Crystal & Space group & Functional & Result \\
\hline
HgSc₄As₄S & No. 160 & DFT-r2SCAN & crystallographic density Dx 4.241 g cm⁻³; mean nearest-neighbour distance 2.579 angstrom; unit cell dimension a 4.303 angstrom; lattice parameter c 52.17 angstrom; ⟨d⟩ from the Sc site to its 4 NNs 2.620 angstrom \\
Ca₄P₂ClBr & No. 10 & DFT-r2SCAN & crystallographic density Dx 2.662 g cm⁻³; mean nearest-neighbour distance 2.897 angstrom; unit cell dimension a 7.279 angstrom; b lattice parameter 4.203 angstrom; lattice parameter c 7.299 angstrom; conventional unit-cell parameter β 109.4 deg \\
LuAsTe & No. 129 & DFT-PBEsol & crystallographic density Dx 9.101 g cm⁻³; mean nearest-neighbour distance 2.924 angstrom; unit cell dimension a 3.966 angstrom; lattice parameter c 8.756 angstrom; ⟨d⟩ from the Lu site to its 9 NNs 3.016 angstrom \\
Fe₂Co₂Ni₃Pt & No. 69 & DFT-PBEsol & crystallographic density Dx 11.01 g cm⁻³; mean nearest-neighbour distance 2.498 angstrom; unit cell dimension a 7.051 angstrom; b lattice parameter 7.079 angstrom; lattice parameter c 7.258 angstrom; average bond length from Ni to its 12 closest atoms 2.521 angstrom \\
NaGaSe2S & Cm & DFT-r2SCAN & crystallographic density Dx 3.962 g cm⁻³; mean nearest-neighbour distance 2.472 angstrom; unit cell dimension a 8.413 angstrom; b lattice parameter 8.233 angstrom; lattice parameter c 3.843 angstrom; conventional unit-cell parameter β 117.1 deg \\
SnPbSi₄C₂Ge₄ & No. 8 & DFT-r2SCAN & crystallographic density Dx 5.229 g cm⁻³; mean nearest-neighbour distance 2.194 angstrom; unit cell dimension a 19.94 angstrom; b lattice parameter 3.829 angstrom; lattice parameter c 6.642 angstrom; conventional unit-cell parameter β 109.5 deg \\
CaLaRh₂ & No. 123 & DFT-r2SCAN & crystallographic density Dx 7.460 g cm⁻³; mean nearest-neighbour distance 3.005 angstrom; unit cell dimension a 3.526 angstrom; lattice parameter c 6.887 angstrom; ⟨d⟩ from the La site to its 8 NNs 2.978 angstrom \\
LiCo₂P₂ & No. 139 & DFT-r2SCAN & crystallographic density Dx 5.072 g cm⁻³; mean nearest-neighbour distance 2.303 angstrom; unit cell dimension a 3.641 angstrom; lattice parameter c 9.225 angstrom; ⟨d⟩ from the Li site to its 16 NNs 2.871 angstrom \\